DFT results

compound  space group  functional  vertex-corrected QSGW band gap [eV]  minimum direct band gap from QSGW with vertex corrections [eV]
Pt1 Se1 Sn1  P2₁3, no. 198  QSGW with the vertex  0.71  1.01